- TlAlS2 (C2/m): HSE06 calculated least direct gap 3.27 eV, density 4.40 g/cm³, energy above competing phases 15 meV/atom
- CuPN2 (I-42d): r2SCAN formation energy -0.27 eV/atom
- rock-salt quicklime: r²SCAN+U, scaled to measurement energy of Mn²⁺'s emission from r2SCAN+U 2.03 eV
- AlSb, doped with 10^20.1 cm⁻³ Hg, grown at 900 °C with anion share 0.75: VASP (PBEsol) (remark: in holes, at the solubility limit) log10 of the doping limit per cm³ 19.95